DFT results

crystal & space group & case & method & remark & defect formation energy [eV] \\
\hline
NiRb$_3$O$_2$ & P4$_1$2$_1$2 & neutral V$_{\mathrm{Rb}}$ defect (4-fold site), 24-atom cell, from the pure elements & HSE06 & doubtful: it includes the strain energy of another functional's geometry & 0.70 \\
Zr4RhGa & I422 & neutral Rh vacancy, 24-atom cell, from the pure elements & HSE06 & doubtful: it includes the strain energy of another functional's geometry & 2.82 \\